First-principles data

Calculations on Al4NiZn in I41/amd with SevenNet-l3i5 (machine-learned potential) yield a softest optical mode frequency at q = 0 (negative if unstable) of 101.0 cm-1.
Calculations on CrMo2Pd4Pt4W in Pmm2 with DFT (PBEsol) yield a V/N of 14.5 Å³ per atom.